DFT results

## TeSeO4 in Cc, Ti on the Se site, 1 in every 4 substituted
DFT-r2SCAN results
computed largest Eg near the Fermi energy: 3.197 eV
computed energy of the lowest unoccupied state relative to the highest occupied state: 3.197 eV

## Si3CSn2 in Cm, (010) facet, slab thickness = 7.7 Å
DFT-HSE06 results
remark: doubtful: it includes the strain energy of another functional's geometry
E_surf: 1.20 J/m2

## CsFeGaF6 in P312, (11-20) surface, 10.8 Å film
HISS results
E_vac − E_VBM: 7.07 eV

## PbSnCo4Mn2 in P4/mmm
PET-OMat-S (machine-learned potential) results
E_mix (ref. MnCo2Sn and MnCo2Pb, both Fm-3m): 0.687 meV/atom

## GeSe2 in Fdd2
DFT-PBEsol results
bulk modulus B: 19 GPa

## Hf5Te8 in C2/m, Br on the Te site (site 1 of 3), 1 in every 16 substituted
DFT-PBEsol results
average DOS within approximately ±0.4 eV of the Fermi level: 0.487 states/eV per atom

## Y2ScAlO6 in P21/c, (010) surface, 11.1 Å film
vdW-DF3-opt2 results
remark: doubtful: it includes the strain energy of another functional's geometry
E_surf: 1.58 J/m2

## Rh7Ir2 in P-31m, (11-20) facet, slab thickness = 9.3 Å
r²SCAN+SOC results
remark: doubtful: it includes the strain energy of another functional's geometry
E_surf: 2.63 J/m2

## Zr2TiS3Se3 in Cm
PET-OMat-S+D3(BJ) (machine-learned potential) results
min. optical phonon freq. at Γ (imag. as negative): 52.87 1/cm

## V in Im-3m, (111) surface, 16.2 Å film
r²SCAN+D3(BJ) results
average DOS within approximately ±0.2 eV of the Fermi level: 1.610 states/eV per atom

## YO in R-3m, neutral vacancy on the O sublattice, 28-site supercell, μ_Y at the Y-rich limit
DFT-HSE06 results
remark: doubtful: it includes the strain energy of another functional's geometry
defect formation energy: 0.54 eV

## Mo4Nb3Ti in Pmmm, Hf on the Nb site (site 1 of 2), doped with 8.33% hafnium
DFT-r2SCAN results
lattice constant a: 3.215 angstrom
b-axis lattice constant: 4.547 angstrom
c-axis length: 9.032 angstrom
average bond length at the dopant site (8 nearest neighbors): 2.819 angstrom
relative variation of the volume per atom: 0.326 %